- Hf3Nb2In3 (Immm): r²SCAN first-neighbor distance r(Nb–In) 2.97 Å, first-neighbor distance r(Hf–In) 2.98 Å
- lanthanum yttrium oxide (LaYO3) (P21/m): r²SCAN first-neighbor distance r(Y–O) 2.15 Å, first-neighbor distance r(La–O) 2.38 Å
- AcNa3O3 (Pm-3m): r²SCAN first-neighbor distance r(Ac–O) 2.50 Å, first-neighbor distance r(Na–O) 2.50 Å
- Sc5In2Bi (I4/mcm): r²SCAN first-neighbor distance r(Sc–In) 2.91 Å, first-neighbor distance r(Sc–Bi) 3.04 Å
- C8H16O6S4Sn (C2/c): r²SCAN+rVV10 first-neighbor distance r(H–C) 1.09 Å, first-neighbor distance r(C–O) 1.23 Å, first-neighbor distance r(O–S) 1.56 Å, first-neighbor distance r(C–S) 1.78 Å, first-neighbor distance r(Sn–O) 2.08 Å
- Al2Zn6Ag (C2/m): r²SCAN NN Zn–Zn separation 2.52 Å, first-neighbor distance r(Zn–Al) 2.61 Å, first-neighbor distance r(Ag–Zn) 2.64 Å
- UNiKS4 (P21/m): r²SCAN first-neighbor distance r(Ni–S) 2.16 Å, first-neighbor distance r(U–S) 2.59 Å, first-neighbor distance r(K–S) 3.19 Å
- Pd2LaSiH (Cmcm): r²SCAN first-neighbor distance r(Pd–H) 1.89 Å, first-neighbor distance r(Pd–Si) 2.52 Å, first-neighbor distance r(La–H) 2.77 Å
- NiVSb2 (Pnma): r²SCAN first-neighbor distance r(Ni–Sb) 2.52 Å, first-neighbor distance r(V–Sb) 2.77 Å
- Cs4Ag3CaF12 (Im-3m): r²SCAN first-neighbor distance r(Ag–F) 2.21 Å, first-neighbor distance r(Ca–F) 2.24 Å, first-neighbor distance r(Cs–F) 3.15 Å
- ZnTiHf2N (P4/mmm): r²SCAN first-neighbor distance r(Ti–N) 2.02 Å, first-neighbor distance r(Hf–N) 2.20 Å, first-neighbor distance r(Hf–Zn) 2.99 Å
- Al6AuLa2Si4 (R-3m): r²SCAN first-neighbor distance r(Al–Si) 2.52 Å, first-neighbor distance r(Au–Al) 2.57 Å, first-neighbor distance r(La–Si) 3.10 Å
- Al3NiMg (Pnma): r²SCAN first-neighbor distance r(Ni–Al) 2.37 Å, first-neighbor distance r(Mg–Ni) 2.75 Å
- GaGeSb (P-3m1): r²SCAN+rVV10 NN Ga–Ga separation 2.44 Å, NN Ge–Ge separation 2.54 Å, first-neighbor distance r(Ga–Sb) 2.62 Å
- Al2MgCa4 (R-3m): r²SCAN first-neighbor distance r(Ca–Al) 3.17 Å, first-neighbor distance r(Ca–Mg) 3.32 Å
- YCo2Si2 (I4/mmm): r²SCAN first-neighbor distance r(Co–Si) 2.25 Å, first-neighbor distance r(Y–Si) 3.00 Å
- ordered CoIn0.2Al0.8 (P4/mmm): r²SCAN first-neighbor distance r(Co–Al) 2.45 Å, first-neighbor distance r(Co–In) 2.69 Å
- UIn2CdCl8 (P2/m): r²SCAN+U first-neighbor distance r(Cd–Cl) 2.41 Å, first-neighbor distance r(U–Cl) 2.64 Å, first-neighbor distance r(In–Cl) 3.10 Å
- Y2Te (C2/m): r²SCAN+rVV10 first-neighbor distance r(Y–Te) 3.11 Å, NN Y–Y separation 3.14 Å
- Sr3MgSi2O8 (C2/c): r²SCAN first-neighbor distance r(Si–O) 1.60 Å, first-neighbor distance r(Mg–O) 2.06 Å, first-neighbor distance r(Sr–O) 2.37 Å
- Ru2SrGe2B (P4/mmm): r²SCAN first-neighbor distance r(Ru–B) 2.09 Å, first-neighbor distance r(Ru–Ge) 2.58 Å, first-neighbor distance r(Sr–B) 2.84 Å
- Au2Ca2Sr (P4/mbm): r²SCAN NN Au–Au separation 3.03 Å, first-neighbor distance r(Ca–Au) 3.18 Å, first-neighbor distance r(Sr–Au) 3.20 Å
- Hf3GaC (Cmcm): r²SCAN first-neighbor distance r(Hf–C) 2.27 Å, first-neighbor distance r(Hf–Ga) 2.83 Å
- CsNiPuS3 (Cmcm): r²SCAN+rVV10 first-neighbor distance r(Ni–S) 2.26 Å, first-neighbor distance r(Pu–S) 2.67 Å, first-neighbor distance r(Cs–S) 3.50 Å